Simulation summary

PBEsol on HSE06 geometries predicts that an O vacancy with added N (charge -1; 2.5 Å into the amorphous InGaZnO4 from the interface; nearest its centre are N at 0.0 Å, Ga at 1.9 Å and Zn at 1.9 Å) in a stack of a-Al2O3/a-InGaZnO4 stack (remark: atoms' shifts narrowly missed their lab check; one small model of the interface; includes a wider rearrangement of the stack) has a change in initial-state Ga 2p binding energy caused by the defect at one atom 1.9 Å from its centre of -0.37 eV, a change in initial-state Zn 2p binding energy caused by the defect at one atom 1.9 Å from its centre of 0.17 eV, a change in initial-state In 3d binding energy caused by the defect at one atom 2.1 Å from its centre of -0.54 eV, a change in initial-state In 3d binding energy caused by the defect at one atom 2.2 Å from its centre of -0.79 eV, a change in initial-state O 1s binding energy caused by the defect at one atom 2.9 Å from its centre of -0.42 eV and a change in initial-state O 1s binding energy caused by the defect at one atom 3.0 Å from its centre of -0.71 eV.